Calculated properties

Within HSE06 hybrid DFT, copper incorporated on the aluminum sublattice in ordered Ga<sub>0.75</sub>Al<sub>0.25</sub>P in P-43m (ordered alloy) is found to have a nearest-neighbor Cu-P distance (charge state 0) of 2.28 Å, a displacement of Cu from the lattice site in charge state 0 of 0.09 Å, a nearest-neighbor Cu-P distance (charge state -1) of 2.30 Å, a displacement of Cu from the lattice site in charge state -1 of 0.01 Å, a nearest-neighbor Cu-P distance (charge state -2) of 2.28 Å and a displacement of Cu from the lattice site in charge state -2 of 0.01 Å.